Computed values

According to HSE, an Os dopant on an Al site in wurtzite aluminum nitride (charge 0, spin 1/2, about Cs symmetry, nucleus: Al with 4 N at 1.86 to 1.89 Å, 3.12 Å from the atom with the most spin, mean of 2 alike) has a ²⁷Al nuclear quadrupole coupling constant (NQCC) of -2.13 MHz, an asymmetry parameter η of 0.54, a spin density integrated over the atom's Voronoi cell of 0.012 electrons, a s-orbital spin population in the atom's PAW sphere of -0.001 electrons and a d-projected spin magnetization within the atom's PAW sphere of 0.003 electrons. According to DD-PBE0 on HSE06 geometries, a pair made of a Ga dopant on an Al site and a Cu interstitial defect in alpha-alumina (R-3c) (charge 0, spin 1/2, about C3 symmetry, nucleus: Al with 6 O at 1.85 to 2.00 Å, 2.79 Å from the atom with the most spin, mean of 3 alike) (remark: this charge is never the stable one) has a ²⁷Al nuclear quadrupole coupling constant (NQCC) of -3.96 MHz and a spin density integrated over the atom's Voronoi cell of -0.001 electrons.